Calculated properties

BEEF-vdW gives Cd₆TeSe₅ (#1) (remark: doubtful: it includes the strain energy of another functional's geometry) an energy relative to the composition-weighted average of CdTe and CdSe in their P3121 forms of 7.827 meV/atom.
r2SCAN gives Cd₃TeSe₂ (#5) (remark: doubtful: it includes the strain energy of another functional's geometry) an energy relative to the composition-weighted average of CdTe and CdSe in their P3121 forms of 12.50 meV/atom.